compound	functional	remark	smallest Ta-Ta interatomic spacing [Å]
the Σ9 (7 7 10)/(-1 -1 14)[1-10] asymmetric tilt grain boundary in bcc Ta	DFT-r2SCAN	may depend on the cell's size	2.58